Simulation summary

Ga₃ZnZr₂ (space group R-3m, #166); r2SCAN meta-GGA; volume: 16.8 Å³ per atom
MgIn2VF6 (space group Fm-3m); r²SCAN+U; volume: 14.1 Å³ per atom
Au₅TiSc₄ (space group P4/mmm, #123); r2SCAN meta-GGA; volume: 18.9 Å³ per atom
PaInLiBr₆ (space group P-31c, #163); r²SCAN+rVV10; volume: 33.9 Å³ per atom
HfEuO₃ (space group Imma, #74); r2SCAN meta-GGA; volume: 13.6 Å³ per atom
RuMgLa (space group C2/m, #12); r2SCAN meta-GGA; volume: 23.2 Å³ per atom
Na2AlF6 (space group P21/c); r2SCAN meta-GGA; volume: 13.2 Å³ per atom
Sr2Ir2In (space group Immm); r2SCAN meta-GGA; volume: 24.5 Å³ per atom